With HSE06, we obtain for orthorhombic CuIN [Pnnm, no. 58] a theoretical direct gap E$_{g}$^dir of 2.90 eV.
With r²SCAN, we obtain for Cs5Au3TeO3 [P-3m1] a theoretical direct gap E$_{g}$^dir of 2.39 eV.
Calculations on monoclinic BiClMgO$_{2}$ [P2$_{1}$/m, no. 11] with HSE06 yield a theoretical direct gap E$_{g}$^dir of 5.15 eV.
With PBE, we obtain for tetragonal La$_{4}$Mn$_{3}$O$_{12}$ [I4/m, no. 87] a theoretical direct gap E$_{g}$^dir of 0.11 eV.
With r²SCAN, we obtain for monoclinic CrH$_{7}$Nb [C2/c, no. 15] a theoretical direct gap E$_{g}$^dir of 0.32 eV.
Calculations on Na2MgCl4 [Pbam] with HSE06 yield a theoretical direct gap E$_{g}$^dir of 6.41 eV.
Calculations on Li2AlMoO4 [P-1] (no spin) with r2SCAN+U yield a theoretical direct gap E$_{g}$^dir of 1.32 eV.
Calculations on rhombohedral K$_{4}$MgO$_{12}$Te$_{3}$ [R$\bar{3}$m, no. 166] with HSE06 yield a theoretical direct gap E$_{g}$^dir of 3.62 eV.
With HSE06, we obtain for rhombohedral Ac$_{3}$BiTe$_{6}$ [R$\bar{3}$c, no. 167] a theoretical direct gap E$_{g}$^dir of 1.54 eV.
Calculations on orthorhombic ordered Hg$_{0.8}$Cd$_{0.2}$O [Ama2, no. 40] with r2SCAN+rVV10 yield a theoretical direct gap E$_{g}$^dir of 1.46 eV.
Calculations on orthorhombic NNbS [Pmmn, no. 59] with r2SCAN+rVV10 yield a theoretical direct gap E$_{g}$^dir of 0.62 eV.
With HSEsol, we obtain for NaSr4O4F [I4/m] a theoretical direct gap E$_{g}$^dir of 5.04 eV and a ρ of 4.68 g/cm³.
With HSE06, we obtain for As2TeSeS [No. 1] a theoretical direct gap E$_{g}$^dir of 1.06 eV.
Calculations on Li2SrAs2 [C2/m] with HSEsol yield a theoretical direct gap E$_{g}$^dir of 0.36 eV, a ρ of 3.96 g/cm³ and an E$_{hull}$ (compound itself excluded from the hull) of 45 meV per atom.
Calculations on trigonal EuF$_{6}$GaLi [P312, no. 149] with r2SCAN+rVV10 yield a theoretical direct gap E$_{g}$^dir of 0.15 eV.
Calculations on tetragonal AgLuOTe [P4/nmm, no. 129] with HSE06 yield a theoretical direct gap E$_{g}$^dir of 2.04 eV.